When the gas-phase dissociation SiFBr3⁻ → SiFBr2 + Br⁻ is calculated with ωB97M-V//ωB97X-D3(BJ) (remark: not checked against measurements), the dissociation energy at 0 K is 1.75 eV. We ran ωB97M-V//ωB97X-D3(BJ) on the gas-phase dissociation NbO2Cl⁺ → NbOCl + O⁺ (remark: not checked against measurements) and found that its dissociation energy at 0 K is 9.65 eV. When the gas-phase dissociation CrO2Cl(NH2)⁺ → CrO2Cl⁺ + NH2 is calculated with ωB97M-V//ωB97X-D3(BJ) (remark: not checked against measurements; the double hybrid and the other functionals disagree), the dissociation energy at 0 K is 3.19 eV. When the gas-phase dissociation SiMe(OH)2⁺ → Si(OH)2⁺ + CH3 is calculated with ωB97M-V//ωB97X-D3(BJ) (remark: not checked against measurements), the dissociation energy at 0 K is 4.52 eV. We ran ωB97M-V//ωB97X-D3(BJ) on the gas-phase dissociation RhCp(cod)⁻ → Rh(cod)⁻ + Cp (cod: 1,5-cyclooctadiene) (remark: not checked against measurements; a ground state's spin is unsure; the ion is at best metastable) and found that its dissociation energy at 0 K is 3.65 eV. We ran ωB97M-V//ωB97X-D3(BJ) on the gas-phase dissociation TiH(NHMe)3⁻ → Ti(NHMe)3⁻ + H (remark: not checked against measurements; a ground state's spin is unsure) and found that its dissociation energy at 0 K is 3.28 eV. When the gas-phase dissociation Mo(CO)4(NMe3)⁺ (rearranged) → Mo(CO)3(NMe3) + CO⁺ is calculated with ωB97M-V//ωB97X-D3(BJ) (remark: not checked against measurements; far from the other functionals), the dissociation energy at 0 K is 8.82 eV. We ran ωB97M-V//ωB97X-D3(BJ) on the gas-phase dissociation SbMe2(NHMe)⁺ → SbMe2 + NHMe⁺ (rearranged) (remark: not checked against measurements) and found that its dissociation energy at 0 K is 0.84 eV. We ran ωB97M-V//ωB97X-D3(BJ) on the gas-phase dissociation GaH2(NMe3)⁺ → GaH(NMe3) + H⁺ (remark: not checked against measurements) and found that its dissociation energy at 0 K is 10.12 eV. When the gas-phase reaction WH₂Cl₃⁻ → WHCl₃ + H⁻ is calculated with ωB97M-V//ωB97X-D3(BJ) (remark: not checked against measurements), the dissociation energy at 0 K is 3.74 eV. We ran ωB97M-V//ωB97X-D3(BJ) on Br loss from SeHBr⁺ to give SeH⁺ in the gas phase (remark: not checked against measurements) and found that its dissociation energy at 0 K is 2.52 eV. When the gas-phase dissociation ZnEt(iPr)⁺ → Zn(iPr)⁺ + C2H5 is calculated with ωB97M-V//ωB97X-D3(BJ) (remark: not checked against measurements), the dissociation energy at 0 K is 1.64 eV.